Compound  Symmetry  Case  Method  Result
Sc3 Te1  Cmcm, no. 63  -  r2SCAN  bulk modulus 69 GPa
Hf2 N4 Nb1 Zr1  P4/mmm, no. 123  neutral Nb antisite on the Hf site, 32-site supercell, all Δμ = 0 relative to the elemental phases  PET-OMat-S (machine-learned potential)  formation energy 1.5 eV